Q: What does hybrid DFT (HSE06) give for a Mg substitutional on C (MgC) in 3C-SiC (charge state +1, 1 unpaired electron, off-center Mg, resembling a vacancy-interstitial pair) (remark: rough, as its electronic state depends on the k-points)?
A: The on-site force constant of Mg along the softest direction is 11.4 eV/Å², the intermediate principal on-site spring constant k_mid of magnesium is 19.9 eV/Å² and the on-site spring constant k_max of magnesium in the direction of greatest stiffness is 21.4 eV/Å².